DFT results

PET-OMat-S (machine-learned potential) gives Co substituting for Pt in PtNiSi2 (space group P4mm) (1 in 8) a substitution energy E_sub of 0.08 eV.
r2SCAN gives Si_C in carbon (C) (space group Fd-3m, #227) (1 in 32) (remark: doubtful) a substitution energy E_sub of 3.74 eV.
RPBE predicts that S substituting for N (next to 6 Zr) in Hf2Zr2CN3 (space group R3m) (1 in 12) (remark: doubtful: it includes the strain energy of another functional's geometry) has a substitution energy E_sub of 1.69 eV.
PBE+D3(BJ) gives Ba_Cs in ordered Cs0.25Rb0.75H (space group Pm-3m, #221) (1 in 4) (remark: doubtful: it includes the strain energy of another functional's geometry) a substitution energy E_sub of 0.05 eV.
PBEsol predicts that Br substituting for S in a sheet of InGaSSe (1 in 9) (remark: doubtful) has a substitution energy E_sub of 0.85 eV.
SevenNet-0 (machine-learned potential) gives In substituting for Cu (site 2 of 2) in MgCuO2 (space group P21/m) (1 in 8) a substitution energy E_sub of -1.65 eV.
PET-OMAD-S (machine-learned potential) gives Pb_Mg in C14 MgZn2 (1 in 12) a substitution energy E_sub of 0.90 eV.
rev-vdW-DF2 gives Nb_Pb in TiPbS2Se2 (space group P3m1, #156) (1 in 4) a substitution energy E_sub of -3.41 eV.
PBEsol gives Ga_Si in cobalt disilicide (CoSi2) (space group I4/mmm, #139) (under +1% of biaxial strain in the (001) plane, 1 in 16) a substitution energy E_sub of 0.78 eV.
SevenNet-l3i5 (machine-learned potential) gives Ga_Al (site 1 of 4) in InAl2N3 (space group P3m1, #156) (1 in 12) a substitution energy E_sub of 1.75 eV.
MACE-MPA-0 (machine-learned potential) gives Pd_Ru (next to 6 Pt and 6 Ru) in Ru2Pt (space group R32, #155) (1 in 16) a substitution energy E_sub of 0.53 eV.
PBEsol gives Ni_Rh in CuAl2-type Zr2Rh (1 in 8) a substitution energy E_sub of 0.59 eV.
LDA gives C_N (site 1 of 2) in orthorhombic magnesium silicon nitride (1 in 16) a substitution energy E_sub of 4.94 eV.
vdW-DF predicts that Zr_Nb in BaNbS3 (space group P63/mmc, #194) (1 in 6) (remark: doubtful: it includes the strain energy of another functional's geometry) has a substitution energy E_sub of -1.88 eV.
LDA gives Se_Te in NiAs-type magnesium telluride (1 in 24) (remark: doubtful: it includes the strain energy of another functional's geometry) a substitution energy E_sub of -0.65 eV.
PBEsol gives W_Nb in niobium (Nb) (1 in 32) (remark: doubtful) a substitution energy E_sub of -0.09 eV.